DFT-r2SCAN run on ordered Sr0.5Ca1.5PdNiAs4 in Cm finished: mean distance from Sr to its 15 nearest neighbours = 3.302 Å, mean distance from Ca to its 15 nearest neighbours = 3.316 Å